A neutral Se-on-S antisite in a sheet of WSSe (36-atom cell) was studied in HSE06@PBE (remark: doubtful), where its electron affinity equals 3.6 eV.
A free-standing 2D crystal of alpha-PtO2 (space group P-3m1) (1 ML) was studied in WC, where its electron affinity equals 5.5 eV.
Within PBE+D3(BJ), a sheet of As2Se3 (space group P21/c) (1 layer) is found to have an electron affinity of 3.8 eV.
Within PBE+D3(BJ), a free-standing 2D crystal of ZrSSe (space group P3m1) (3L) (remark: doubtful) is found to have an electron affinity of 5.2 eV.